Relaxed structures from a DFT study of Ga on Hf's site near the interface of amorphous HfO2 on amorphous InGa3Zn2O8

They can include metastable forms and reference structures, such as a clean host or a free molecule. Learned potentials proposed many of the starting structures, and made any amorphous part.

A periodic cell (Ga61Hf79In20O320Zn40, charge +1), relaxed in HSE06:
520
Lattice="11 11 0 -11 11 0 0 0 25.96" pbc="T T T"
O -4.798 8.448 0.028
Ga 0.814 4.852 0.136
Ga 0.81 15.863 0.167
O 0.638 1.345 0.38
O 0.657 12.324 0.382
Ga 1.892 9.275 0.542
Ga -9.24 9.366 0.55
O 4.309 11.036 0.606
O 3.608 8.345 0.72
O -6.771 10.975 0.666
O 4.455 16.777 0.728
O 4.53 5.365 0.827
O 0.54 8.04 0.817
O 6.4 9.094 0.836
O -0.745 5.834 0.916
O -7.633 8.455 0.911
Zn 4.714 12.944 0.935
O 0.37 19.151 0.9
O 7.468 10.048 1.026
Zn -6.244 12.869 0.984
O -0.824 16.877 0.982
In -1.231 2.404 1.082
In -1.216 13.38 1.113
O -3.288 9.973 1.283
O 1.815 5.446 1.627
O 1.763 16.521 1.644
O -3.84 5.859 1.687
Zn -3.708 11.833 1.672
Zn 7.238 11.997 1.668
O -3.807 16.711 1.746
Zn -3.954 7.978 1.769
In -1.206 9.767 1.826
In -1.137 20.776 1.813
Ga 4.724 9.724 1.933
O 1.14 10.308 1.929
O -9.943 10.39 1.954
Zn 5.652 15.631 2.024
Zn 6.994 7.621 2.137
Ga -6.537 9.76 2.099
Ga 1.436 12.242 2.128
Ga -9.579 12.29 2.143
O 6.168 13.672 2.108
Ga 0.575 6.748 2.25
O -7.843 13.027 2.197
O 3.163 13.017 2.173
O -4.762 13.5 2.183
Zn -5.304 15.401 2.162
In 3.558 6.647 2.268
O -2.015 7.752 2.302
Ga 0.466 17.758 2.279
O 0.54 2.978 2.405
O 9.233 11.746 2.379
O 0.618 13.99 2.403
O -2.099 18.956 2.354
O -2.11 3.715 2.489
Ga -2.099 5.626 2.477
O -1.59 11.801 2.457
In 3.417 17.766 2.454
O -2.083 14.607 2.597
Ga -2.094 16.454 2.55
Zn 2.63 3.837 2.721
Zn 2.609 14.823 2.699
O 5.181 7.913 2.911
O -5.826 8.059 2.85
O 5.889 11.054 2.931
O 1.882 7.804 3.025
O -5.252 10.992 2.984
O 1.673 18.837 3.15
O 3.518 10.099 3.337
O 4.221 4.877 3.445
O 4.195 15.917 3.351
O -0.391 5.797 3.51
O -7.687 10.154 3.487
O -0.429 16.735 3.548
Zn 4.1 11.959 3.646
Zn 7.501 13.989 3.566
Ga 1.723 9.599 3.659
Zn -6.938 11.986 3.719
Zn -3.407 13.724 3.694
Ga -9.511 9.648 3.754
Ga 0.142 4.059 3.884
Ga 0.178 15.015 3.905
O -0.781 9.589 3.961
O -0.676 20.636 3.984
O 1.233 11.672 4.053
O -9.853 11.754 4.088
O -2.845 17.066 4.241
O -2.802 5.997 4.271
In -1.981 7.917 4.474
Ga -4.255 10.609 4.454
Ga 6.751 10.61 4.473
In -0.876 11.707 4.488
In 10.072 11.778 4.5
In -1.985 18.979 4.505
O 1.863 4.245 4.569
O 7.026 8.829 4.648
O 1.901 15.258 4.57
Ga -5.592 7.854 4.703
O -3.931 8.84 4.658
Ga 5.318 7.803 4.764
O -2.969 11.941 4.907
O 3.455 17.895 4.883
O -0.791 2.958 5.025
O 3.452 6.872 4.984
O 8.046 11.888 4.966
O -0.72 13.892 5.041
O -4.395 14.564 5.07
O 6.6 14.552 5.093
Ga 3.42 5.035 5.188
O 3.713 12.896 5.233
Ga 3.462 16.051 5.159
O -7.309 12.931 5.291
O 1.634 9.25 5.507
Ga -3.774 16.185 5.535
Ga -3.781 5.182 5.551
O 1.607 20.286 5.603
O -5.111 6.416 5.702
O 5.916 6.415 5.765
O -5.11 11.207 5.965
O 5.868 11.2 5.971
In -9.095 12.228 6.028
In 1.925 12.225 5.997
Ga 2.756 19.014 6.146
Ga 2.742 8.004 6.199
Zn -5.926 13.903 6.168
Zn 5.059 13.867 6.158
O -6.43 8.675 6.337
O -1.268 7.866 6.428
O 4.556 8.67 6.388
O -1.275 18.877 6.442
O -0.18 11.284 6.529
O -0.2 0.308 6.563
Zn 0.018 9.29 6.615
Zn 0.008 20.303 6.703
Ga -0.557 3.384 6.798
Ga -3.536 12.074 6.756
Ga 7.445 12.066 6.768
Ga -0.541 14.351 6.809
O 4.072 15.498 6.822
O 4.051 4.496 6.854
Ga -6.252 10.365 7.103
Ga 4.741 10.362 7.126
O -3.025 16.154 7.246
O 1.044 2.62 7.316
O -0.457 5.126 7.298
O -3.053 5.174 7.264
O 1.068 13.591 7.311
O -0.441 16.101 7.289
Zn -5.334 7.214 7.408
O -7.966 10.986 7.389
O 3.015 10.968 7.375
Zn 5.671 7.213 7.453
O -1.913 2.312 7.573
Ga -1.872 6.598 7.614
O -4.665 13.297 7.56
O -1.903 13.278 7.568
O 6.318 13.296 7.563
Ga -1.87 17.586 7.617
O 2.046 18.401 7.718
O 1.994 7.451 7.763
O -2.682 10.719 7.758
O 8.306 10.738 7.8
O -3.595 7.63 8.222
O 7.421 7.623 8.242
Ga -1.068 11.579 8.192
Ga 9.908 11.638 8.198
Zn 0.907 5.877 8.32
Zn 0.932 16.861 8.285
O 0.381 9.816 8.647
O -5.213 10.386 8.597
O 5.781 10.381 8.62
In -3.312 3.593 8.669
In -3.299 14.584 8.669
O 0.419 20.783 8.668
Ga 4.214 4.656 8.777
Ga -3.555 9.397 8.847
Ga 4.215 15.654 8.765
O -6.453 6.638 8.879
O 4.534 6.643 8.911
Ga 7.455 9.391 8.866
Ga -8.791 10.324 8.905
Ga 2.187 10.323 8.899
Zn 1.781 2.648 9.022
Zn 1.781 13.639 9.023
O -0.809 6.887 9.213
Zn -5.52 12.52 9.178
Zn 5.472 12.534 9.189
O -7.224 13.865 9.168
O 3.776 13.865 9.155
O -0.796 17.871 9.205
Ga 2.843 7.38 9.477
O -4.972 15.629 9.548
Ga 2.852 18.37 9.454
O 2.363 5.458 9.619
O -7.541 9.157 9.588
O 3.448 9.17 9.589
O 6.018 15.624 9.556
O 2.378 16.448 9.608
Ga -0.286 8.688 10.007
O -9.042 11.767 9.97
O 1.952 11.764 9.97
O -1.105 11.97 10.02
O 9.903 11.978 10.029
Ga -0.266 19.673 10.019
O -2.061 9.309 10.122
O 8.959 9.298 10.136
O -3.825 13.054 10.096
O 7.178 13.053 10.089
In -4.682 6.629 10.193
In 6.322 6.621 10.215
O -2.136 4.155 10.438
O -2.136 15.151 10.443
O -4.58 8.819 10.477
O 6.428 8.813 10.484
O 1.323 7.835 10.61
O 1.339 18.808 10.612
Ga -1.451 5.862 10.684
Ga -6.138 9.869 10.683
Ga 4.869 9.878 10.669
Ga -1.444 16.857 10.679
O 1.122 3.138 10.759
O -6.169 11.687 10.768
O 4.83 11.698 10.779
O 1.117 14.138 10.755
Ga -2.691 11.937 11.014
Ga 8.308 11.936 11.009
Zn -10.515 11.445 11.129
Zn 0.474 11.448 11.127
O -2.861 6.85 11.173
In -7.676 12.985 11.205
In 3.312 12.984 11.209
O -2.85 17.844 11.182
Ga 1.845 4.787 11.422
Ga 1.839 15.786 11.414
Zn -3.762 14.478 11.569
Zn 7.245 14.479 11.558
O 3.542 4.006 11.707
O -0.029 5.319 11.696
Ga -3.055 8.805 11.678
Ga 7.956 8.799 11.683
O 3.53 15.002 11.71
O -0.029 16.318 11.702
O -5.917 6.659 11.869
O 5.095 6.651 11.892
O 0.081 9.603 11.857
O 0.11 20.596 11.856
In -0.717 3.147 12.034
In -0.724 14.154 12.048
O -3.302 10.685 12.208
O 7.689 10.684 12.197
O -6.481 9.361 12.395
O 4.524 9.36 12.382
Ga 1.124 8.039 12.498
O -2.638 13.102 12.504
O 8.37 13.101 12.494
Ga 4.722 16.047 12.537
Ga 1.141 19.026 12.503
Ga 4.729 5.038 12.557
O 0.001 1.296 12.815
O 2.11 6.325 12.828
O -0.021 12.293 12.809
O 2.111 17.313 12.84
O 2.804 11.942 12.924
O -8.17 11.953 12.933
O -4.764 15.109 13.007
O 6.235 15.121 12.979
Zn -5.31 8.044 13.192
Zn 5.698 8.054 13.193
O 1.292 3.728 13.329
O 1.268 14.713 13.333
O -0.411 7.402 13.412
O -3.406 8.241 13.366
O 7.603 8.245 13.372
O -0.401 18.401 13.422
Zn -0.616 10.428 13.466
Zn 10.408 10.418 13.462
Zn -7.546 10.219 13.633
Zn 3.45 10.217 13.611
O -1.279 4.193 13.824
O -1.295 15.202 13.838
Hf 0.257 5.522 13.874
Hf 0.255 16.515 13.884
Hf 1.57 1.947 14.098
O 2.1 8.619 14.061
Hf -3.583 11.808 14.094
Hf 7.416 11.798 14.078
Hf 1.546 12.927 14.103
O 2.108 19.61 14.072
O 4.308 5.236 14.402
O 4.312 16.237 14.386
Zn -2.085 7.453 14.527
Zn -2.074 18.464 14.535
Hf 3.182 6.925 14.709
O -2.066 10.696 14.73
O 8.939 10.689 14.706
O -5.269 13.033 14.745
O 5.726 13.029 14.713
Hf 3.181 17.916 14.722
O -6.076 7.93 14.978
O 4.926 7.933 14.976
Hf 5.767 15.021 15.044
O -10.447 10.813 15.061
O 0.554 10.837 15.06
Hf -5.244 15.022 15.08
O -4.872 10.619 15.275
O 6.134 10.615 15.266
O -2.54 13.139 15.348
O 8.464 13.133 15.326
O 1.669 5.679 15.369
O 1.663 16.668 15.385
O -7.694 10.57 15.535
O 3.313 10.564 15.516
O -7.975 13.429 15.513
O 3.007 13.418 15.498
O -3.645 5.051 15.607
O -0.91 5.942 15.624
O -3.655 16.05 15.64
O -0.913 16.942 15.637
O 0.389 2.23 15.74
O 0.362 13.25 15.741
Hf -1.838 4.073 15.822
Hf -1.846 15.079 15.841
Hf 1.579 9.466 16.145
Hf -1.057 11.866 16.107
Hf 9.949 11.859 16.079
Hf -6.394 11.975 16.124
Hf 4.596 11.982 16.097
O -3.038 7.891 16.159
Hf -9.421 9.46 16.158
O -3.03 18.898 16.166
Hf -4.831 8.855 16.429
Hf 6.171 8.855 16.425
O 2.709 7.678 16.602
O 2.706 18.675 16.612
O 0.004 8.117 16.706
O -0.001 19.114 16.73
O 5.424 14.981 17.043
O -0.023 4.13 17.076
Hf 0.691 6.213 17.078
Hf 1.818 14.001 17.143
O -5.575 14.985 17.087
O -0.046 15.126 17.104
Hf 0.677 17.204 17.093
Hf 1.83 2.994 17.15
O -0.888 10.39 17.487
O 10.108 10.393 17.477
O -5.505 7.187 17.569
O 5.498 7.177 17.571
O -5.051 12.22 17.62
O 5.938 12.213 17.594
O -2.537 4.295 17.736
Hf -1.861 8.502 17.737
O -1.452 1.87 17.845
Hf -4.142 5.615 17.814
O -2.547 15.285 17.771
Hf -1.866 19.501 17.753
O -6.059 9.714 17.918
O -3.51 9.696 17.896
O 4.947 9.701 17.916
O 7.489 9.7 17.895
O -8.833 10.079 17.905
O 2.167 10.097 17.882
O -1.47 12.846 17.886
O -7.501 12.89 17.9
O 3.499 12.896 17.875
Hf -4.15 16.603 17.856
O 2.191 4.835 18.014
O 2.172 15.836 18.02
Hf -7.315 8.082 18.438
Hf 3.7 8.069 18.432
O 1.053 1.752 18.543
O 1.059 12.763 18.526
O -2.753 6.858 18.693
O -2.761 17.856 18.717
Hf -5.727 13.83 18.829
Hf 5.267 13.84 18.787
Hf -0.929 3.679 18.912
O -0.23 5.783 18.922
Hf -0.945 14.657 18.941
O -0.251 16.777 18.942
O 1.677 7.522 18.998
O 1.659 18.52 19.011
Hf -4.591 10.942 19.208
Hf 6.419 10.957 19.188
Hf -0.92 11.418 19.242
Hf 10.122 11.462 19.201
Hf -8.305 11.497 19.317
Hf 2.673 11.509 19.289
O -0.852 8.454 19.543
O -4.832 15.716 19.524
O 6.152 15.718 19.46
O -0.882 19.448 19.573
O 3.849 6.433 19.685
O 3.837 17.431 19.655
O -4.085 13.102 19.815
O 6.911 13.091 19.772
Hf 1.794 5.633 19.916
Hf 1.771 16.628 19.923
O -6.365 11.942 19.978
O 4.623 11.949 19.969
O -7.732 9.416 20.108
O 3.268 9.416 20.084
O -2.638 10.813 20.102
O 8.404 10.827 20.068
O -10.21 10.801 20.179
O 0.791 10.789 20.162
O 0.764 3.902 20.308
O -2.103 4.559 20.308
O 0.746 14.895 20.33
O -1.1 2.096 20.419
Hf -1.544 6.548 20.448
O -1.091 13.067 20.441
O 4.188 14.47 20.422
O -2.092 15.543 20.384
Hf 0.983 8.787 20.51
O -6.781 14.466 20.485
Hf -1.553 17.535 20.478
Hf 0.961 19.787 20.521
O -4.867 9.774 20.921
O 6.173 9.79 20.908
O -8.609 12.615 21.116
O 2.359 12.614 21.106
Hf 7.523 14.352 21.212
Hf 4.706 16.355 21.195
Hf 4.711 5.353 21.256
O 0.403 6.813 21.271
O -2.949 7.732 21.329
Hf -3.509 14.359 21.271
O 0.385 17.796 21.291
O -2.96 18.721 21.361
Hf 0.582 2.28 21.493
Hf 0.565 13.284 21.528
Hf 8.174 9.671 21.73
O 2.643 5.62 21.769
Hf 4.399 9.106 21.831
Hf -2.908 9.671 21.799
O 2.642 16.641 21.754
Hf -6.625 9.088 21.868
O -0.734 9.508 21.927
O -0.677 20.461 21.949
O -4.402 4.976 22.004
O -5.741 7.222 22
O 5.279 7.24 22.021
Hf 4.184 13.037 21.975
Hf -6.809 13.059 22.052
O -4.4 16 22.099
O 2.287 8.459 22.165
O 2.239 19.472 22.172
O -1.897 5.796 22.529
O -6.748 11 22.543
O 4.206 11.001 22.504
O -4.803 13.188 22.521
O 6.183 13.235 22.467
O -1.914 16.846 22.648
O -2.368 2.865 22.855
O -2.351 13.841 22.882
O 4.189 14.998 22.893
Hf -3.801 6.748 22.954
O -6.763 15.025 22.967
Hf -3.828 17.8 23.021
O 0.464 3.463 23.091
Hf 1.575 6.796 23.059
O 0.463 14.478 23.127
Hf 1.582 17.797 23.079
O 0.477 0.944 23.198
O 0.436 11.941 23.247
O -3.921 8.791 23.44
O 7.16 8.888 23.45
O 8.775 10.864 23.386
O -2.33 10.748 23.508
Hf -0.345 10.159 23.742
Hf -1.332 4.351 23.779
Hf -1.363 15.333 23.817
Hf -0.23 21.158 23.75
O 0.293 8.213 23.962
O -6.783 8.946 24.017
O 4.408 8.994 23.992
O -7.851 12.712 24.03
O 3.141 12.74 24.021
O 0.304 19.201 24.027
Hf 7.04 13.36 24.35
Hf -3.936 13.268 24.418
O 3.04 17.388 24.419
O 0.244 5.795 24.477
O -5.264 6.016 24.463
O 2.978 6.397 24.498
Hf 3.914 10.892 24.545
O 0.218 16.815 24.549
O 5.649 6.279 24.599
Hf -7.079 10.876 24.565
O 6.074 11.452 24.584
Hf 1.256 2.192 24.651
O -4.927 11.338 24.731
Hf 1.258 13.201 24.669
O -2.641 6.84 24.777
Hf 4.08 15.541 24.762
Hf 4.109 4.548 24.896
Hf 7.602 10.215 24.898
O -9.136 10.289 24.938
O -3.068 15.097 24.94
O -2.753 17.956 24.905
O -2.98 4.059 24.966
Ga 4.315 7.536 25.05
O 1.973 10.237 24.958
Hf -3.518 9.945 25.127
O 2.281 3.84 25.418
Hf -0.841 7.372 25.398
Hf -6.421 7.491 25.364
O -5.611 13.999 25.404
O 5.39 14.102 25.398
Hf -0.903 18.386 25.419
O -0.365 3.481 25.488
O -1.379 9.448 25.526
O -0.382 14.503 25.535
O 2.284 14.852 25.462
O -1.376 20.563 25.507
Zn -3.799 5.582 25.773
O 8.178 12.366 25.808
Zn -3.913 16.593 25.809
O -2.784 12.408 25.884
